At the OFR2 level, Cr$_{2}$PdTe$_{6}$ (P-31m) (under uniaxial strain of -0.5% in the [11-20] direction) shows a N(E) within ~0.2 eV of E$_{F}$ of 0.408 states/eV per atom, a spin polarisation near the Fermi level of 29.60 % and a maximum local spin moment of 2.870 Bohr magnetons.
According to PBEsol, La2ZnSi (P4/mmm) has an average Fermi velocity of 3.307 10⁵ m/s.
At the r2SCAN level, Zr$_{4}$N$_{2}$SbS (P-6m2) shows a N(E) within ~0.2 eV of E$_{F}$ of 0.341 states/eV per atom.
According to PBEsol+DMFT, Ti8Fe6IrPt (I4/mmm) has a theoretical E$_{g}$ of 0.0 eV.
According to rev-vdW-DF2, MgHgS2 (P21/m) has a volume per atom of 25 A^3/atom.
According to MS-PBEl, FeC$_{4}$O$_{4}$ (Ibam) (under uniaxial strain of -2% in the [100] direction) has a harmonic mean of the directional hole effective masses of 3.444 m₀.
According to r2SCAN, Mn$_{3}$Se$_{4}$ (P6$_{3}$/m) has a net magnetization of 1.5 Bohr magnetons per atom.
According to r²SCANh, CF-type CaAl$_{2}$O$_{4}$ (+3% biaxial strain parallel to (001)) has a theoretical minimum direct band gap of 6.644 eV.
At the r²SCAN+D3(BJ)-ATM level, C$_{16}$H$_{8}$Br$_{8}$GaS$_{4}$Se$_{8}$ (C2/c) shows a theoretical E$_{g}$ of 0.0 eV.
According to rMS-RPBEl, RaIrNiSe6 (P-6m2) (remark: doubtful: the cell's symmetry or starting geometry may have kept it from a lower structure) has a N(E) within ~0.2 eV of E$_{F}$ of 0.418 states/eV per atom.
According to PBEsol, Hf$_{3}$Ti$_{5}$Zn$_{2}$ (Amm2) has a volume per atom of 17 A^3/atom.
At the PBEsol level, As$_{4}$Te$_{3}$ (R-3m) shows a N(E) within ~0.2 eV of E$_{F}$ of 0.106 states/eV per atom, a G$_{Hill}$ of 35.88 GPa, a VRH-averaged elastic modulus E of 88.64 GPa, a stiffness matrix element C11 of 114.0 GPa, a stiffness matrix element C12 of 34.40 GPa and a stiffness matrix element C13 of 37.12 GPa.
At the PBEsol level, Nb$_{2}$MoAu$_{2}$ (I4/mmm) shows a N(E) within ~0.2 eV of E$_{F}$ of 0.545 states/eV per atom, a G$_{Hill}$ of 73.48 GPa, a VRH-averaged elastic modulus E of 197.9 GPa, a stiffness matrix element C11 of 297.4 GPa, a stiffness matrix element C12 of 187.4 GPa and a stiffness matrix element C13 of 165.0 GPa.
At the PET-OMat-S (machine-learned potential) level, VRuFeIn (F-43m) shows a lowest q = 0 optical phonon frequency ν$_{opt}$ (minus sign if imaginary) of 130.2 cm-1.
At the PET-OMat-S (machine-learned potential) level, Ta$_{11}$NbCr$_{4}$ (Pm-3m) (under uniaxial strain of +1% in the [111] direction) shows a volume per atom of 17 A^3/atom.
According to BLYP, RuIn$_{3}$ (P4$_{2}$/mnm) has a theoretical minimum direct band gap of 0.544 eV.